We ran r²SCAN+rVV10 on tetragonal (P42/nmc) Hf0.5Zr0.5O2 with Lu on 6.25% of the cation sites and Ta on 6.25% of the cation sites (stress-free, one quasi-random Hf14Zr14Lu2Ta2O64 cell) and found that its effective coordination number of Lu is 7.6, its average bond length lav of Lu is 2.275 Å, its effective coordination number of Hf is 6.5, its average bond length lav of Hf is 2.134 Å, its effective coordination number of Zr is 6.7 and its average bond length lav of Zr is 2.154 Å. When orthorhombic antipolar HfO2 (space group No. 61, Pbca) containing lutetium on 6.25% and niobium on 6.25% of its cation sites (fully relaxed Hf28Lu2Nb2O64 supercell, one special quasi-random structure) is calculated with r²SCAN+rVV10, the effective coordination number of Lu is 6.9, the average bond length lav of Lu is 2.227 Å, the effective coordination number of Hf is 6.8, the average bond length lav of Hf is 2.133 Å, the effective coordination number of Nb is 6.7 and the average bond length lav of Nb is 2.052 Å. When Lu-doped polar orthorhombic ZrO2 (Pca2₁) with Lu on 6.25% of cation sites and charge-compensating vacancies on 1.56% of O sites ((111) growth plane, 0% biaxial strain, disorder represented by a single quasi-random Zr30Lu2O63 supercell) is calculated with r²SCAN+rVV10, the effective coordination number of Lu is 6.3, the average bond length lav of Lu is 2.219 Å, the effective coordination number of Zr is 6.7, the average bond length lav of Zr is 2.144 Å, the effective coordination number of O is 3.4 and the average bond length lav of O is 2.146 Å.